Calculated properties

Q: What does ωB97M-V/SMD//B3LYP-D4 give for the third transition state in the aqueous cleavage of the Hf-N bond of Hf(NH2)3-NHHf(NH2)3 (a cluster model of a nitrogen-rich nitride of Hf) by F⁻ (3 further explicit waters, etchant at 1 mol/L, a path on which the metal first binds the new group; at this point: Hf-N breaks)?
A: The Wiberg index of the scissile Hf–N bond to the leaving group is 0.05, the partial charge on the central Hf from IAO population analysis is 1.52 e and the IAO charge q(N) of the leaving atom is -0.99 e.